Computed values

* LuNi2Si2 in I4/mmm: PBEsol + Boltzmann transport (remark: the same calculation in r2SCAN missed its lab check) electron mean free path λ along a at 295 K, from the ρλ product and the phonon-limited resistivity 5.69 nm, phonon-limited electron mean free path at 295 K along the c axis, calculated as ρλ divided by the phonon-limited resistivity 6.46 nm, λ_e along a (current-weighted, T = 295 K) 6.76 nm, c-axis electron mean free path at 295 K (current-weighted average) 7.38 nm
* HfBr4 on β-Si3N4(0001) with 6.0 F and 6.0 NH per nm², coverage 0.67 per nm², intact: r2SCAN+rVV10 shortest Hf(adsorbate)-F(surface) bond length 2.48 Å, largest Δd(Br-Hf) on adsorption 0.048 Å
* the gas-phase dissociative electron attachment e⁻ + c-C4H6F2 → C4H5F2⁻ (SMILES FC1(F)[CH]CC1) + H, parent molecule: 1,1-difluorocyclobutane: CCSD(T)//ωB97X-D3(BJ) (remark: not checked against measurements) thermodynamic threshold energy at 0 K 3.24 eV
* gas-phase abstraction Ru(PhEt)(chd) + OH → Ru(cyclo[CH2CHCHCHCHCH])(PhEt) + H2O, PhEt: ethylbenzene, chd: 1,3-cyclohexadiene: transition-state theory with Eckart tunneling on r2SCAN-D4//ωB97X-D3(BJ) (remark: not checked against measurements; in ωB97M-V at 300 °C it's limited by collisions, so only an upper bound; part of the path wasn't followed, so the barrier may be higher; overstated, as the saddle lies below the reactants) base-10 logarithm of the limiting high-pressure rate constant k_∞ in cm³ molecule⁻¹ s⁻¹ at 100 °C -9.3, base-10 logarithm of the limiting high-pressure rate constant k_∞ in cm³ molecule⁻¹ s⁻¹ at 200 °C -9.2, base-10 logarithm of the limiting high-pressure rate constant k_∞ in cm³ molecule⁻¹ s⁻¹ at 300 °C -9.2, base-10 logarithm of the limiting high-pressure rate constant k_∞ in cm³ molecule⁻¹ s⁻¹ at 400 °C -9.1
* one Br atom on free-standing monolayer h-BN with a single B vacancy: transition-state theory on rev-vdW-DF2 on r2SCAN+rVV10 geometries (remark: not checked against measurements; the atom probably desorbs more easily than it passes; rough, by a factor of ten or more; no tunnelling) log₁₀(k/s⁻¹) for through-sheet barrier crossing from the landing site at 25 °C -21.9, log₁₀(k/s⁻¹) for through-sheet barrier crossing from the landing site at 400 °C -3.0
* NiSc2 in Fd-3m, r2SCAN structure: HSE06 + Boltzmann transport with a constant mean free path (remark: the same calculation in r2SCAN missed its lab check) apparent carrier density 1/(e·abs(⟨R_H⟩)) at 295 K 3.10 ×10²² cm⁻³, ratio of Hall mobility to mean free path (in nm) at 295 K 0.779 cm²/Vs
* antipolar orthorhombic (Pbca) ZrO2 with Mg on 3.12% of the cation sites and compensating vacancies on 1.56% of the O sites, clamped to the polar phase's (001) plane at +3% biaxial strain, in its own lowest orientation, one quasi-random Zr31MgO63 cell: r²SCAN (remark: not checked against measurements) energy referenced to the polar Pca21 film -13.7 meV per formula unit
* an N vacancy near the interface of pseudomorphic Al0.5Ga0.5N on GaN(0001), 6.2 Å into the GaN from interface 2, the N face, (000-1), of GaN against Al0.5Ga0.5N, at a site bonded to 4 Ga: HSE06 (remark: one site in one model) net spin magnetic moment in charge state +2 1 μB, R_min(Ga-Ga) across the vacancy (charge +2) 3.51 Å, max. Hirshfeld spin per atom (Ga, q = +2) 0.15 μB
* surface reaction AlBr_ad → Al_ad + Br_ad on the Al termination of Al3Ta(110): r2SCAN+rVV10//rev-vdW-DF2 (remark: this method puts whole depositions too far uphill; the surface itself rearranges) reaction energy at infinite separation of the adsorbed species -0.31 eV
* aqueous acid attack by H3O⁺ on cluster-modeled GaP (Ga(OH)2(H2O)-PH2) with hydrolytic Ga-P bond rupture, 3 further explicit waters, etchant at 1 mol/L, hydrolysis: PBE0-D3(BJ)/SMD//B3LYP-D4 (remark: this method missed its lab check; includes the metal's uptake of water; the metal may hold too few waters) Gibbs free energy of association of the separated reactants into the reactant complex at 25 °C -20.0 kJ/mol, G(TS1) − G(separated reactants) for H transfer at 25 °C 34.6 kJ/mol, relative Gibbs free energy of the intermediate at 25 °C (bond not yet cleaved, nothing new on the metal centre apart from water, separated reactants = 0) -1.4 kJ/mol, ΔG(separated reactants → product complex) at 25 °C -11.0 kJ/mol
* a free-standing (111) film of 5 cation layers cut from polar orthorhombic (Pca21) HfO2, polar axis c, at +1.5% biaxial strain, bare: r2SCAN+rVV10 (remark: not checked against measurements) effective co-ordination number of cation layer 1, counting inwards from the face with positive bound polarisation charge 5.5, effective co-ordination number of cation layer 2, counting inwards from the face with positive bound polarisation charge 6.6, effective co-ordination number of cation layer 3, counting inwards from the face with positive bound polarisation charge 6.6, effective co-ordination number of cation layer 4, counting inwards from the face with positive bound polarisation charge 6.6, effective co-ordination number of cation layer 5, counting inwards from the face with positive bound polarisation charge 5.6
* amorphous indium gallium oxide with an atomic In:Ga ratio of 2:1, In atom (bonded to 6 O; 2.59 Å from the defect) at interstitial H (charge -1; as a hydroxyl; nearest metals In at 2.5 Å, Ga at 2.5 Å, In at 2.6 Å, In at 2.6 Å and In at 2.9 Å): LAK on r2SCAN geometries (remark: such values missed their lab check, which had only other elements; a learned potential made the glass; it may ionize in a larger cell; metals trap two of the electrons, and in HSE06 such forms are almost never as stable as charge +1; includes a lasting rearrangement of the glass) C_Q(¹¹⁵In) -115 MHz
* B-doped wurtzite GaN with B on 8.33% of cation sites, (0001) film at +3% biaxial strain, one quasi-random Ga44B4N48 cell, single domain: r2SCAN+rVV10 piezoelectric tensor component e33 at fixed internal coordinates -0.75 C/m², internal-strain contribution to the piezoelectric constant e33 1.84 C/m², clamped-ion C33 444 GPa
* Cl-substituted beta-Ga2O3 (C2/m, O-site fraction 1.11%, dopant concentration 6.3×10²⁰ cm⁻³), periodic array of neutral dopants, site beside 3 Ga (1 of them tetrahedral), at the undoped r2SCAN lattice, no spin-orbit coupling: TASK on r2SCAN geometries (remark: not checked against measurements) no. of mobile electrons per dopant atom 1
* NiAl(110) (clean surface), P atom (bonded to 3 H, and to Ni of the surface) of intact adsorbed PH3, coverage 1.08 per nm²: r2SCAN ΔSCF on r2SCAN+rVV10 geometries (remark: its lab check passed, but had no case like this) P 2p3/2 BE (vs. E_F, one-point calibration to experiment) 130.94 eV
* electron-induced loss of a singly charged chlorine cation from gas-phase CClBr leaving neutral CBr and 2 free electrons: B2GP-PLYP-D3(BJ)//ωB97X-D3(BJ) (remark: this method's mean absolute error is over its lab check's limit) thermodynamic threshold energy at 0 K 16.18 eV